First-principles data

With r2SCAN+rVV10, we obtain for an isolated slab with 6 metal-atom layers built from bulk P21/c Hf0.5Zr0.5O2 in the (100) orientation (alternating Hf/Zr layers, 1 substitution(s) of 2 Cl for one O per 27 Å² cell on each side) (remark: not checked against measurements) an avg. bond length of surface Cl (bound to 1 cation) of 2.41 Å, a mean q_Bader of surface Cl bound to 1 cation of -0.62 e, a mean cation–Cl bond length for 2-coordinate Cl at the surface of 2.54 Å, an average Bader charge of surface Cl_2c of -0.63 e, a mean cation–O bond length for 2-coordinate O at the surface of 1.93 Å and an average Bader charge of surface O_2c of -1.16 e.